1. hydroxylated MgO(111), with 13.1 bridging OH per nm², band of the bend of OH bonded to Hf and three Mg (the lower in wavenumber of 2 such; one mode per cell) at the reacting site after the step O-H* + HfCl4 → O-HfCl3* + HCl, simulation cell of 0.9 nm²: rev-vdW-DF2 (remark: not checked against measurements; the product may have lower forms) infrared intensity (per cell, field normal to the surface) 0.1 km/mol
2. Y-substituted AlN in the rocksalt structure (Y cation-site fraction 4.17%), 0 GPa, Al46Y2N48 quasirandom supercell, single configuration: LDA (remark: the same calculation in r2SCAN+rVV10 missed its lab check) energy relative to the wurtzite phase 221.5 meV per formula unit
3. SiMe3Cl adsorbed on amorphous SiO2 with 2.1 OSiMe3 and 2.1 OH per nm², adsorbed without dissociation, 0.69/nm²: RPBE-D3//r²SCAN+rVV10 (remark: not checked against measurements; one small patch, and a learned potential made the glass) adsorption energy (negative if bound) -0.49 eV
4. orthorhombic Pca2₁ HfO2, +2% biaxial strain relative to the polar phase's (101) plane, lowest-energy orientation for this phase: PBEsol (remark: not checked against measurements) shortest edge of the pseudocubic cell 5.051 Å, middle edge of the pseudocubic cell 5.118 Å, longest edge of the pseudocubic cell 5.238 Å
5. a-InGaZnO4 (low density, 4.75 g/cc), In atom (with a share of the trapped electrons; neighbours O at 2.20 and 2.35 Å; nearest metal Zn at 3.32 Å; 3.19 Å from the defect) at interstitial H (charge -1; as a hydroxyl; nearest metals Ga at 2.5 Å, Zn at 2.5 Å, Ga at 2.9 Å, Zn at 2.9 Å and Zn at 3.2 Å): r2SCAN (remark: such values missed their lab check, which had only other elements; a learned potential made the glass; metals trap two of the electrons, and in HSE06 such forms are almost never as stable as charge +1; includes a lasting rearrangement of the glass) quadrupole coupling C_Q of ¹¹⁵In -325 MHz, field-gradient asymmetry η 0.84
6. HI adsorbed on Si-terminated ZrSi2(021) (axes c < a < b): r²SCAN+rVV10//rev-vdW-DF2 (remark: the same calculation in rev-vdW-DF2 missed its lab check on binding energies) harmonic free energy of adsorption at 10 Pa (200 °C) 0.61 eV, harmonic free energy of adsorption at 10 Pa (300 °C) 0.83 eV, harmonic free energy of adsorption at 10 Pa (400 °C) 1.04 eV
7. single Bi atom on freestanding pristine monolayer 1T-PtS2, at the energy maximum along the penetration reaction coordinate: r²SCAN+rVV10 deformation energy of the sheet 6.91 eV
8. bare NiAl(110) following iodine adsorption, 1.1 × 10¹⁴ cm⁻² I added, cell area 0.92 nm²: r²SCAN+rVV10 mean Bader charge (added I bonded to 2 Ni) -0.45 e, mean I-Ni bond length (added I bonded to 2 Ni) 2.639 Å
9. C2H5(a) → C2H4(a) + H(a) on the (110) face of CsCl-prototype RuSi terminated by both Ru and Si: harmonic transition-state theory on r²SCAN+rVV10//rev-vdW-DF2 (remark: the same calculation in rev-vdW-DF2 missed its lab check on barriers) log10 of the forward rate constant in s⁻¹ (200 °C) 5.6, log10 of the forward rate constant in s⁻¹ (300 °C) 6.9, log10 of the forward rate constant in s⁻¹ (400 °C) 7.7, log10 of the backward rate constant in s⁻¹ (300 °C, per site at unit coverages) 5.1
10. gas-phase reaction AsH2(OH) → AsH2 + OH: ωB97M-V//PBE0-D3(BJ) in PySCF (remark: not checked against measurements) bond dissociation enthalpy at 298 K 324.5 kJ/mol
11. dissociation of adsorbed CH3C into adsorbed CH2C and H on Co(0001): harmonic transition-state theory on optB88-vdW//rev-vdW-DF2 (remark: the same calculation in rev-vdW-DF2 missed its lab check on barriers) log10 of the forward rate constant in s⁻¹ (200 °C) 5.2, log10 of the forward rate constant in s⁻¹ (300 °C) 6.4, log10 of the forward rate constant in s⁻¹ (400 °C) 7.2, log10 of the backward rate constant in s⁻¹ (300 °C, per site at unit coverages) 8.1
12. a-Si3N4 with 4.3 NH2/nm² and 4.3 NH/nm², reaction Si(OH)(OtBu)3 → C12H27O4Si* + H* (by O-H scission, opening one of the surface's Si-N bonds; Si(OH)(OtBu)3 = tris(tert-butoxy)(hydroxy)silane), surface cell area 1.16 nm², p = 10 Pa: transition-state theory on optB88-vdW//r²SCAN+rVV10 (remark: r2SCAN+rVV10 missed its lab check on sticking probabilities; a lower path may exist; crowded by its periodic images; its edge-sharing tetrahedra may be unusually reactive; one patch of a glass that a learned potential made; the product can fall back, so it assumes a further step that takes 1 s; the slab has a lower form) log10 of the net rate per site in s⁻¹, ignoring competing reactions (150 °C) 3.0, log10 of the net rate per site in s⁻¹, ignoring competing reactions (250 °C) 2.8, log10 of the net rate per site in s⁻¹, ignoring competing reactions (350 °C) 0.0, log10 of the net rate per site in s⁻¹, ignoring competing reactions (450 °C) -2.2